Task: estimate the MS1 result for neutral antisite titanium on the zirconium sublattice (site 1 of 2) in Zr4Ti3N7 (P-1) (supercell size: 28 atoms).
Answer: average DOS within approximately ±0.4 eV of the Fermi level 0.388 states/eV per atom

Q: What does PBEsol give for Zr substituting for Ta in Ta2AlC MAX phase (P63/mmc) (25% Zr)?
A: The average DOS within approximately ±0.4 eV of the Fermi level is 0.331 states/eV per atom.